| formula | space group | system | functional | remark | E_f [eV] |
|---|---|---|---|---|---|
| quaternary Heusler VFeCoAl | F-43m | neutral Co vacancy, 32-atom cell, from the pure elements | MACE-MPA-0 (machine-learned potential) | - | 1.43 |
| MnAs2O6 | P-31m | point defect V_{As}^×, 27-atom supercell, referenced to the pure elements | r²SCAN | doubtful: it includes the strain energy of another functional's geometry | 7.61 |
| B3 AlAs | - | point defect V_{Al}^×, 54-atom supercell, As-rich conditions | MACE-MPA-0 (machine-learned potential) | - | 2.32 |
| Hf3ZrO8 | P-42m | point defect V_{O}^× (10-fold site), 24-atom supercell, referenced to the pure elements | GGA-PBEsol | - | 6.19 |
| Mg2SeTe | Pmn21 | neutral Mg vacancy (next to 1 Se and 3 Te), 32-atom cell, from the pure elements | r²SCAN | - | 4.37 |
| Na2H | P-3m1 | point defect V_{Na}^×, 27-atom supercell, H-rich conditions | optB88-vdW | doubtful: it includes the strain energy of another functional's geometry | 0.01 |
| Zr6CN3 | R3 | point defect V_{N}^× (site 1 of 3), 30-atom supercell, referenced to the pure elements | GGA-PBEsol | doubtful: it includes the strain energy of another functional's geometry | 3.93 |
| NaLiO | P63/mmc | point defect V_{Li}^×, 24-atom supercell, referenced to the pure elements | GGA-PBE | - | 2.92 |
| CaGaGe | P63/mmc | point defect V_{Ca}^× (next to 6 Ge), 36-atom supercell, referenced to the pure elements | GGA-PBE | doubtful: it includes the strain energy of another functional's geometry | 2.28 |
| Sb4Se3Te3 | Pm | neutral Te-on-Se antisite (site 1 of 6), 40-atom cell, from the pure elements | PBE+D3(BJ) | - | 0.25 |
| HgZnSSe | R3m | neutral S vacancy, 28-atom cell, from the pure elements | rev-vdW-DF2 | doubtful: it includes the strain energy of another functional's geometry | 0.99 |
| HfTiO4 | P-421m | point defect V_{Hf}^×, 24-atom supercell, referenced to the pure elements | PET-OMat-S (machine-learned potential) | - | 15.95 |
| Ga2Al2GeO8 | C2/m | neutral O interstitial, 39-atom cell, from the pure elements | LDA | doubtful: it includes the strain energy of another functional's geometry | 1.91 |
| SnC | P63mc | neutral Sn vacancy (site 1 of 2), 32-atom cell, C-rich | r²SCAN | - | 7.40 |
| cubic Ag3PO4 | - | point defect H_{i}^×, 32-atom supercell, referenced to the pure elements | GGA-PBEsol | - | 0.65 |
| anticotunnite Na2S | - | point defect V_{Na}^× (3-fold site), 24-atom supercell, S-rich conditions | GGA-PBEsol | - | 1.20 |